1. Cs$_{2}$CuAuCl$_{2}$Br$_{4}$ (I4/mmm), (100) facet, thickness t = 11.2 Å: DFT-PBEsol surface energy per unit area 0.13 J/m2
2. Ba$_{2}$AuSe (Pmmn), (100) facet, thickness t = 9.1 Å: DFT-r2SCAN surface energy per unit area 0.55 J/m2
3. SrSnTeO$_{6}$ (P312), (11$\bar{2}$0) facet, thickness t = 10.7 Å: DFT-PBEsol surface energy per unit area 1.23 J/m2
4. RbSnInCl$_{6}$ (P312), (11$\bar{2}$0) facet, thickness t = 10.6 Å: DFT-HSE06 surface energy per unit area 0.07 J/m2
5. LaYRuCu (F$\bar{4}$3m), (110) facet, thickness t = 12.2 Å: DFT-r2SCAN surface energy per unit area 0.99 J/m2
6. Zr3IrRh2Zn3 (P-62m), (10-10) surface, 18.8 Å film: DFT-PBEsol surface energy per unit area 2.04 J/m2
7. Sc$_{2}$PtPd (Fm$\bar{3}$m), (110) facet, thickness t = 11.5 Å: DFT-r2SCAN surface energy per unit area 1.29 J/m2
8. Nb$_{2}$Ir$_{2}$In (P4/mbm), (100) facet, thickness t = 3.8 Å: DFT-PBEsol surface energy per unit area 2.21 J/m2
9. V5Co8 (R-3m), (10-11) surface, 3.9 Å film: PET-OMat-S (machine-learned potential) surface energy per unit area 2.73 J/m2
10. Sr$_{2}$ZnPAs (Cmc2$_{1}$), (100) facet, thickness t = 8.4 Å: DFT-PBEsol surface energy per unit area 0.92 J/m2
11. CrPd$_{4}$ (I4/m), (110) facet, thickness t = 4.3 Å: DFT-PBEsol (remark: not the ground state) surface energy per unit area 2.09 J/m2
12. Rb$_{2}$NbF$_{2}$Br$_{4}$ (C2/m), (110) facet, thickness t = 5.9 Å: WC surface energy per unit area 0.09 J/m2